DFT-PBEsol gives Sc$_{2}$GeSiO$_{7}$ [Cm] an incompressibility of 148 GPa.
MACE-MPA-0 (machine-learned potential) predicts that ZnLi$_{2}$Si$_{3}$ [P3m1] has an incompressibility of 69 GPa.